Computed values

We ran transition-state theory on ωB97M-V//r2SCAN+rVV10 on the reaction O-SiMe3* + O → O-SiMe2(CH2)* + OH (hydrogen abstraction by a radical; following O-H* + SiMe3(NMe2) → O-SiMe3* + HNMe2; the grafted Si is bonded to one O of the surface) on α-cristobalite SiO2(101) with 4.9 single Si-OH groups per nm² (cell cross-section 1.63 nm² parallel to the surface) (remark: not checked against measurements) and found that its log10 of the number of barrier crossings per second per free site from the gas at 1 Torr, 100 °C is 2.1, its log10 of the number of barrier crossings per second per free site from the gas at 1 Torr, 200 °C is 2.7, its log10 of the number of barrier crossings per second per free site from the gas at 1 Torr, 300 °C is 3.1 and its log10 of the number of barrier crossings per second per free site from the gas at 1 Torr, 400 °C is 3.4.